First-principles data

[ωB97M-V//ωB97X-D3(BJ)] the gas-phase dissociative ionization e⁻ + WF5(NiPr2) → WF5 + NiPr2⁺ (rearranged) + 2 e⁻ (remark: not checked against measurements): thermochemical threshold E_th(0 K) = 7.50 eV
[r²SCAN+rVV10] β-Si3N4(0001) with OH and NH coverages of 6.0 and 6.0 nm⁻², band of the Si-O stretch of OH bonded to Si (the higher in wavenumber of 2 such; one mode per cell), cell area 1.5 nm² (remark: such values missed their lab check in r2SCAN+rVV10): ω_harm = 948 cm⁻¹, harmonic freq. (deuterated, H → D) = 934 cm⁻¹